First-principles data

| Compound | Case | Functional | Remark | Thermodynamically stable charge state with E_F at the 4H-SiC valence band maximum [e] | Stable charge state at the CBM of 4H-SiC [e] |
|---|---|---|---|---|---|
| C on Si's site near the interface of nitrided SiO2 on the polar faces of 4H-SiC | 0.7 Å into the 4H-SiC from interface 1, the Si face, (0001), of 4H-SiC against nitrided SiO2 | r²SCAN | one site in one model; shallow levels aren't counted | 1 | -1 |